First-principles data

## the third transition state in the aqueous cleavage of the Ta-N bond of TaO(OH)2-NHTaO(OH)2 (a cluster model of the oxidised surface of a nitride of Ta) by HO2⁻ (keeping its O-O bond), 3 further explicit waters, etchant at 1 mol/L, a path on which the metal first binds the new group; at this point: H transfer
ωB97M-V/SMD//B3LYP-D4 results
Ta–N(leaving group) Wiberg bond index: 0.46
IAO net charge q(Ta) of the central atom: 1.94 e
partial charge on the leaving nitrogen from intrinsic atomic orbital analysis: -0.97 e